* hexagonal RbLuSe2 (P63/mmc, No. 194): r²SCAN+rVV10 electron DOS effective mass 1.3 m_0, effective conduction band density of states (300 K) 3.5e+19 cm⁻³, E_CB2 − E_CB1 0.23 eV, hole effective mass mh* 0.78 m_0, mdh* 2.7 m_0, effective density of states in the valence band at 300 K 1.1e+20 cm⁻³
* TcCl2F2 (Immm): hybrid DFT (HSE06) calculated lowest direct bandgap 2.54 eV
* hexagonal Hf4In3 (P6/mmm, No. 191): DFT (r2SCAN) cell volume per atom 21.5 Å^3/atom
* Y3MnAl3Si2 (P-62m): DFT (r2SCAN) ΔEf -0.67 eV/atom
* EuNiAl9 (P63/mmc): DFT (r2SCAN) ΔEf -0.29 eV/atom
* Fr2NiH4 (P42/mnm): DFT (r2SCAN) calculated band-gap energy 2.00 eV
* monoclinic Sc2Zn2Ge3 (C2/m, No. 12): DFT (r2SCAN) interband contribution to ε2 at 3 eV 17, interband contribution to ε2 at 5 eV 9.7
* Ruddlesden–Popper Li2SrTa2O7 (I4/mmm, No. 139): DFT (r2SCAN) electron DOS effective mass 1.2 m_0, effective conduction band density of states (300 K) 3.2e+19 cm⁻³, E_CB2 − E_CB1 0.10 eV, hole effective mass mh* 2.5 m_0, mdh* 3.6 m_0, effective density of states in the valence band at 300 K 1.7e+20 cm⁻³
* rhombohedral elemental terbium (R-3m, No. 166): DFT (r2SCAN) worst-axis ρ0λ 36.1 ×10⁻¹⁶ Ω m²
* hexagonal Mg3Pt2Sn2 (P63/mmc, No. 194): DFT (r2SCAN) mean Bader effective charge QB of Mg 1.54 e, mean Bader effective charge QB of Pt -2.59 e, mean Bader effective charge QB of Sn 0.28 e
* monoclinic La8RuPd2C (P2/m, No. 10): DFT (r2SCAN) volume-specific absorption cross-section σ_abs/V of a small sphere in H₂O (400–700 nm) 19 μm²/μm³, volume-specific absorption cross-section σ_abs/V of a small sphere in H₂O (700–1350 nm) 6.4 μm²/μm³
* monoclinic Al(NH3)2Br3 (C2/m, No. 12): r²SCAN+rVV10 N–H nearest-neighbor distance 1.02 Å, Al–N nearest-neighbor distance 1.97 Å, Al–Br nearest-neighbor distance 2.47 Å